DFT results

PtSSe (Se-Pt-S from the top) on ZrS₂ in the AbC BcA stacking, sites labeled bottom to top, uppercase for anions and lowercase for cations, strained to the same lattice parameter | rev-vdW-DF2 (remark: not checked against measurements) | electrostatic potential difference (vacuum above minus vacuum below): 701.4 mV | interlayer shear phonon frequency with the layers treated as rigid: 13.6 cm-1 | interlayer breathing mode of rigid layers: 33.8 cm-1
amorphous InGaZn₄O₇ capped with amorphous Al₂O₃, In atom (bonded to 6 O at 2.15 to 2.41 Å; bonded to the added O; 0.6 Å into the amorphous InGaZn4O7 from the interface) at interstitial O (charge 0; 2.5 Å into the amorphous InGaZn4O7 from the interface) in a stack | HSE06 (remark: one small model of the interface; includes a wider rearrangement of the stack; atoms move off their sites) | ground-state IAO charge of In: 1.25 e